Crystal & Case & Method & Remark & Cl 2p3/2 binding energy shift relative to Cl bonded to Cl in gas-phase Cl$_2$ [eV] & Cl 2p3/2 final-state shift with respect to Cl bound to Cl in gas-phase Cl$_2$ [eV] \\
\hline
amorphous HfO$_2$ with 6.7 F atoms/nm² & Cl atom (bonded to Cl) of intact adsorbed Cl2, adsorbed at an areal density of 0.84/nm² & r²SCAN ΔSCF on r²SCAN+rVV10 geometries & not checked against measurements; one small patch, and a learned potential made the glass; the surface is metastable, as it has a lower form; less sure, as electrons probably drifted into a level that the hole pulls down & -1.44 & -2.51 \\